Computed values

crystal	space group	method	result
calcium nickel tungsten oxide (Ca2NiWO6)	P21/c, No. 14	r²SCAN+U	bulk modulus 160 GPa
intermetallic Mg2In6Sn	P-1, No. 2	DFT (r2SCAN)	volume 25 Å³ per atom
intermetallic RbPb2Sn2	I4/mmm, No. 139	r²SCAN+rVV10, with independent particles	film's extinction coefficient k at 248 nm 2.37; film's refractive index n at 248 nm 1.00
MnCu2SiS4	I-4, No. 82	r²SCAN, with HSE06's ε∞	highest vibration at Γ, with the longitudinal shift 523 cm⁻¹